Computed values

- inward B diffusion at Rh(111), B areal density 1.8 nm⁻², from the energetically preferred site in the top 2.15 Å to that 2.15–4.3 Å below the surface: rev-vdW-DF2 (remark: not checked against measurements) overall classical barrier height (ZPE excluded) 2.95 eV, ΔE$_{ZPE}$ (transition state minus initial state) 0 eV, pre-exponential factor at 300 °C 7e+12 s⁻¹
- O out-diffusion at the Al/Rh-terminated RhAl(110) surface, 5.3 at./nm² of adsorbed O (4 per simulation cell), weakest-bound atom migrating from the deeper (2.15–4.3 Å) to the shallower (≤ 2.15 Å) subsurface region, most stable site in each, others as surface spectators: rev-vdW-DF2 (remark: not checked against measurements) overall classical barrier height (ZPE excluded) 0.31 eV, ΔE$_{ZPE}$ (transition state minus initial state) -0.02 eV, pre-exponential factor at 300 °C 7.7e+12 s⁻¹
- N out-diffusion at the Ni/Si-terminated NiSi(111) surface, axes b < a < c, the most weakly bound atom of an adsorbed layer of 5.2 N atoms/nm² (4 per cell), with the others left on the surface, from its most stable site 2.15 to 4.3 Å deep to that up to 2.15 Å deep: BEEF-vdW on rescaled rev-vdW-DF2 geometries (remark: not checked against measurements; the layer reconstructs the surface, and other reconstructions may be lower) overall classical barrier height (ZPE excluded) 0.85 eV
- inward B diffusion at Ru(0001), 1.7 boron atoms nm⁻², surface to subsurface (depth ≤ 2.15 Å), most stable site in each region: BEEF-vdW on rescaled rev-vdW-DF2 geometries (remark: not checked against measurements) overall classical barrier height (ZPE excluded) 1.67 eV